Computed values

compound; case; functional; remark; transition level above valence band of 4H-SiC (+4/+3) [eV]
Si vacancy with added 3 H near the interface of SiO2 on the polar faces of 4H-SiC; 0.7 Å into the 4H-SiC from interface 1, the Si face, (0001), of 4H-SiC against SiO2; HISS; "one site in one model; a metastable level in HSE06; the passivant doesn't stay bonded at the defect; the defect moves or rebonds away from this site; includes a wider rearrangement of the stack; its rebonding leaves an atom further out short of a bond; its depth differs with its charge; the same calculation in HSE06 missed its lab check"; 1.53